{"compound": "Ca₃Pd₂Au", "system": "(110)-cut slab, with a thickness of about 7 Å", "method": "DFT-r2SCAN", "calculated VBM–CBM gap [eV]": 0.0}
{"compound": "PtTeSeS₃", "space_group": "P1, No. 1", "method": "HSEsol", "remark": "doubtful", "calculated VBM–CBM gap [eV]": 0.4}
{"compound": "Ta₂Mo₃S₁₀", "space_group": "Cm, No. 8", "method": "HISS", "calculated VBM–CBM gap [eV]": 0.0}
{"compound": "HfZr₃Nb(010) surface", "space_group": "P1̄, No. 2", "system": "slab thickness = 14.0 Å", "method": "DFT-HSE06", "calculated VBM–CBM gap [eV]": 0.0}
{"compound": "WIr", "system": "(110) film, about 8 Å thick", "method": "DFT-PBEsol", "calculated VBM–CBM gap [eV]": 0.0}
{"compound": "LaPdGe₂Si(100) surface", "space_group": "I4mm, No. 107", "system": "slab thickness = 8.9 Å", "method": "DFT-r2SCAN", "calculated VBM–CBM gap [eV]": 0.0}
{"compound": "MoFe₂Pt₃", "space_group": "P4/mmm, No. 123", "method": "MS-B86bl", "calculated VBM–CBM gap [eV]": 0.0}
{"compound": "TiRh₅Ga₄(110) surface", "space_group": "P4/mmm, No. 123", "system": "slab thickness = 4.2 Å", "method": "DFT-PBEsol", "calculated VBM–CBM gap [eV]": 0.0}
{"compound": "Pd₂Sn(101̄0) surface", "space_group": "P6̄2m, No. 189", "system": "slab thickness = 12.8 Å", "experiment": "bulk Pd2Sn (C37, Pnma): band gap 0 eV (a metal, no gap)", "method": "r2SCAN+SOC", "calculated VBM–CBM gap [eV]": 0.0}
{"compound": "MnSn₄Te₅(110) surface", "space_group": "I4, No. 79", "system": "slab thickness = 13.8 Å", "method": "DFT-HSE06", "remark": "not the ground state", "calculated VBM–CBM gap [eV]": 0.9}
{"compound": "Ta5Mo", "space_group": "C2/m", "system": "(100) surface, 9.8 Å film", "method": "MVS", "calculated VBM–CBM gap [eV]": 0.0}
{"compound": "SrCaPdNiAs₄", "space_group": "P1, No. 1", "method": "DFT-HSE06", "calculated VBM–CBM gap [eV]": 0.0}
{"compound": "Hf₂SiAsTe₂", "space_group": "P4̄m2, No. 115", "system": "2D form, number of layers: 1", "method": "r2SCAN+D3(BJ)", "calculated VBM–CBM gap [eV]": 0.0}
{"compound": "NiCu3", "space_group": "Pmmn", "system": "(001) surface, 12.9 Å film", "experiment": "bulk Cu0.75Ni0.25 (alloy, Fm-3m): band gap 0 eV (metallic, no gap)", "method": "DFT-HSE06", "calculated VBM–CBM gap [eV]": 0.0}
{"compound": "TiVN₂", "space_group": "P4/mmm, No. 123", "method": "DFT-PBEsol", "calculated VBM–CBM gap [eV]": 0.0}
{"compound": "ordered In₀.₆Al₀.₄P₀.₂Sb₀.₈", "space_group": "Cm, No. 8", "method": "DFT-HSE06", "calculated VBM–CBM gap [eV]": 0.8}